{"formula": "α-cristobalite SiO2(101) with 4.9 single silanols per nm²", "case": "reaction O-AlMe2* + H2O + H2O → O-AlMe(OH)* + CH4 + H2O (co-reactant's ligand exchange; following O-H* + AlMe3 → O-AlMe2* + CH4; the grafted Al is bonded to one O and one OH of the surface), 1.63 nm² cell", "xc": "HSE06-D3(BJ)//r2SCAN+rVV10", "remark": "r2SCAN+rVV10 missed its lab check on barriers; other bonds change too", "activation energy from the adsorbed state [eV]": 0.61}
{"formula": "H-covered Si(001)-(2×1) with rebonded SB step edges, apart from the reacting sites", "case": "reaction Si2H6(g) → Si2H5* + H* (dissociative adsorption) at the two atoms of the upper terrace's last dimer (bare Si and bare Si), slab model with a 4.73 nm² lateral cell", "xc": "rev-vdW-DF2//r2SCAN+rVV10", "remark": "r2SCAN+rVV10 missed its lab check on barriers; a bare dimer is flat rather than buckled in some state", "activation energy from the adsorbed state [eV]": 0.17, "apparent activation energy (TS relative to the separated reactants) [eV]": -0.20, "barrier for the reverse reaction [eV]": 2.01, "ΔE‡_overall, largest rise from any state to a subsequent one [eV]": 0.17}